Calculated properties

| Compound | System | Theory | Remark | Result |
|---|---|---|---|---|
| Ne + Xe system (two neutral atoms in free space) | most stable electronic state found, E = 0 for the dissociated atoms | scalar-relativistic CCSD(T) | the same calculation in r2SCAN missed its lab check on noble gases' repulsion below 80 eV | energy relative to the separated atoms at R = 2 Å 3.385 eV; energy relative to the separated atoms at R = 2.2 Å 1.730 eV; energy relative to the separated atoms at R = 2.4 Å 0.859 eV; energy relative to the separated atoms at R = 2.6 Å 0.413 eV; energy relative to the separated atoms at R = 2.8 Å 0.190 eV; energy relative to the separated atoms at R = 3 Å 0.082 eV |
| Li + C system (two neutral atoms in free space) | most stable electronic state found, E = 0 for the dissociated atoms | scalar-relativistic LDA | not checked against measurements | energy relative to the separated atoms at R = 1.2 Å 1.716 eV; energy relative to the separated atoms at R = 1.3 Å -0.192 eV; energy relative to the separated atoms at R = 1.4 Å -1.465 eV; energy relative to the separated atoms at R = 1.5 Å -2.283 eV |